According to PBEsol on r²SCAN+rVV10 geometries, a freestanding HfO2 membrane with (010) faces and 5 cation layers, derived from the polar oIII polymorph (Pca2_1) (polar axis ∥ c, adsorbate-free) (remark: not checked against measurements) has an energy of the parent bulk crystal relative to the bulk monoclinic (P21/c) phase of 60.0 meV per cation.
At the LDA on r²SCAN+rVV10 geometries level, a freestanding ZrO2 membrane with (111) faces and 8 cation layers, derived from the polar oIII polymorph (Pca2_1) (polar c axis, coverage of 4 H2O per 46 Å² on each face) (remark: not checked against measurements) shows an energy of the parent bulk crystal relative to the bulk monoclinic (P21/c) phase of 40.1 meV per cation.
According to LDA on r²SCAN+rVV10 geometries, a freestanding Hf0.5Zr0.5O2 membrane with (011) faces and 8 cation layers, derived from the polar oIII polymorph (Pca2_1) (polar axis: c, ordering: alternate Hf and Zr planes, adsorbate loading per face: 1 HCl per 37 Å²) (remark: not checked against measurements) has an energy of the parent bulk crystal relative to the bulk monoclinic (P21/c) phase of 43.3 meV per cation.